DFT results

Calculations on ZnCo3(P2O7)2 (P21/c) with r2SCAN+U yield a nearest neighbours (P–O) of 1.50 Å, a nearest neighbours (Co–O) of 2.03 Å and a nearest neighbours (Zn–O) of 2.09 Å. With r2SCAN+rVV10, we obtain for Ca4SbAsI2 (P2/m) a nearest neighbours (Ca–As) of 2.92 Å, a nearest neighbours (Ca–Sb) of 3.03 Å and a nearest neighbours (Ca–I) of 3.36 Å.